First-principles data

| Compound | System | Functional | Remark | Harmonic wavenumber (intensity-weighted mean) [cm-1] |
|---|---|---|---|---|
| α-cristobalite SiO2(101) with 4.9 single silanols per nm² | band of the umbrella of CH3 bonded to Si (3 modes per cell) at the reacting site before the step O-SiMe3* + InMe3 → O-InMe2* + SiMe4 (earlier: SiMe3(NMe2) binds at O-H and loses NMe2 as HNMe2), 1.6 nm² cell | rev-vdW-DF2 | such values missed their lab check in r2SCAN+rVV10 | 1243 |